Compound, Space group, System, Functional, Result
Sr5N2S2, "C2/m, #12", -, r2SCAN, Debye temperature from elastic constants 295.2 K
Mn2NiO8, -, sheet, HSE06, conduction band minimum below the vacuum level 6.43 eV